CaPd5AlGa intermetallic (Cmcm)
functional: DFT-PBEsol
DOS near EF (about ±0.4 eV): 0.342 states/eV per atom
total-energy difference E − E(ordered I4mm): -0.041 meV atom⁻¹

tantalum niobium tungsten carbide TaNb6WC4 (P3m1), under biaxial strain of -0.5% in the (0001) plane
functional: DFT-PBEsol
DOS near EF (about ±0.4 eV): 0.443 states/eV per atom
E_strained − E_unstrained: 1.097 meV atom⁻¹
half-trace of the in-plane stress tensor (compression negative): -2.715 GPa

hafnium titanium selenide Hf3TiSe8 (R-3m), at 4.5 gigapascals
functional: r2SCAN+D3(BJ)
DOS near EF (about ±0.4 eV): 0.130 states/eV per atom

BaSrAu2Sn (C2), Imm2 order with 100% unlike pairs
functional: DFT-r2SCAN
DOS near EF (about ±0.4 eV): 0.338 states/eV per atom

Ti2Pt8Zn3InGa2 (I4/mmm)
functional: WC
DOS near EF (about ±0.4 eV): 0.416 states/eV per atom

U2Ni3Al intermetallic (P6_3/mmc), uniaxial strain ∥ [11-20]: +2.4%
functional: DFT-PBEsol
DOS near EF (about ±0.4 eV): 1.783 states/eV per atom
spin polarization around the Fermi energy: 19.48 %
largest local magnetic moment (spin contribution): 0.910 μ_B
E_strained − E_unstrained: 3.420 meV atom⁻¹
uniaxial stress (tension positive): 2.956 GPa

G-phase MnAl12, under biaxial strain of -1.5% in the (001) plane
functional: DFT-PBEsol
DOS near EF (about ±0.4 eV): 0.291 states/eV per atom
E_strained − E_unstrained: 5.008 meV atom⁻¹
half-trace of the in-plane stress tensor (compression negative): -3.463 GPa

Sc9Al3SO2 (P-3m1)
functional: DFT-PBEsol
DOS near EF (about ±0.4 eV): 0.683 states/eV per atom
Hill shear modulus: 62.07 GPa
Hill Young's modulus EH: 154.3 GPa
elastic constant C11: 179.7 GPa
elastic constant C12: 57.34 GPa
elastic constant C13: 64.41 GPa

TiAl2 intermetallic (I4_1/amd), at 5 gigapascals
functional: vdW-DF-cx
DOS near EF (about ±0.4 eV): 0.440 states/eV per atom

iron cobalt boride FeCoB2 (P2_1/m), P21/m ordering, 60% unlike pairs
functional: DFT-r2SCAN
DOS near EF (about ±0.4 eV): 0.486 states/eV per atom
spin polarization around the Fermi energy: -25.63 %
largest local magnetic moment (spin contribution): 1.202 μ_B

Zr2OsCo (R-3m), +3% biaxial strain in the (110) plane
functional: DFT-HSE06
remark: not the ground state
DOS near EF (about ±0.4 eV): 0.416 states/eV per atom
largest local magnetic moment (spin contribution): 1.907 μ_B
E_strained − E_unstrained: 26.82 meV atom⁻¹
half-trace of the in-plane stress tensor (compression negative): 7.808 GPa

Pt9AuSn2 intermetallic (P4/mmm), under biaxial strain of +2% in the (001) plane
functional: v2-sregTM
DOS near EF (about ±0.4 eV): 0.809 states/eV per atom